| crystal | space group | case | functional | remark | result |
|---|---|---|---|---|---|
| In4Ni3Pt2 | P3m1 | - | r²SCAN | - | atomic volume 17.5 Å3/atom |
| GaN2Sc | Cm | - | LDA | doubtful: it includes the strain energy of another functional's geometry | formation energy per atom -1.33 eV per atom |
| Co5IrTaW | Amm2 | - | HSE06 | - | atomic volume 11.9 Å3/atom |
| BaO8SnV2 | P-3m1 | - | r²SCAN | - | K0 70 GPa |
| AlLiMg2Se4 | I-42m | - | HSE06 | - | calculated Eg (direct) 3.865 eV; harmonic mean of the directional hole effective masses 0.671 m₀ |
| InNbH5 | Imma | - | PBEsol+DMFT | - | largest paramagnetic-state d-shell local moment at long times 0.542 μ_B; largest instantaneous d-shell magnetic moment 1.793 μ_B; m*/m_band 1.631 |
| AgIr3V2 | P4/mmm | - | PET-OMAD-S (machine-learned potential) | - | formation energy per atom -0.25 eV per atom |
| CaO4Sc2 | Pnma | - | MN12-SX | - | calculated Eg (direct) 5.472 eV |
| CaCu2O3 | Cmmm | - | PBEsol | - | K0 117 GPa |
| MnZn7 | R-3m | - | PBEsol | - | density of electronic states g(E) within roughly 0.4 eV on either side of the Fermi level 0.330 states/eV per atom; largest local spin magnetic moment μ_spin 2.548 μ_B |
| Ni3Ta | Pmmn | - | mBEEF | - | density of electronic states g(E) within roughly 0.2 eV on either side of the Fermi level 0.597 states/eV per atom |
| Bi2Ge2S7 | C2/m | - | MACE-MPA-0 (machine-learned potential) | - | K0 28 GPa |
| Ag2Ge4O9 | Pca21 | - | r²SCAN | doubtful | harmonic mean of the directional hole effective masses 6.664 m₀ |
| Ge3SeTe2 | Pmmn | - | MACE-MPA-0 (machine-learned potential) | - | atomic volume 25.9 Å3/atom |
| Co5Fe | Cmmm | on the lattice of Cu5Fe | PBEsol | - | density of electronic states g(E) within roughly 0.2 eV on either side of the Fermi level 1.018 states/eV per atom; spin polarization near the Fermi level -70.09 %; largest local spin magnetic moment μ_spin 2.715 μ_B |
| WPtGe | Pnma | - | SCAN+rVV10 | doubtful: the cell's symmetry or starting geometry may have kept it from a lower structure | density of electronic states g(E) within roughly 0.4 eV on either side of the Fermi level 0.564 states/eV per atom |